DFT results

LAK on r2SCAN geometries predicts that an O atom (bonded to 1 In, 1 Ga and 2 Zn; 3.71 Å from the defect) at interstitial H (charge -1; as H on metal; nearest metals Zn at 1.7 Å, In at 2.0 Å, Ga at 2.4 Å, Zn at 3.0 Å and Ga at 3.1 Å) in a-InGaZnO4 (cooling rate 3 K/ps) (remark: such values missed their lab check; a learned potential made the glass; usually not the lowest form at this charge) has a quadrupole coupling C_Q of ¹⁷O of -3.83 MHz.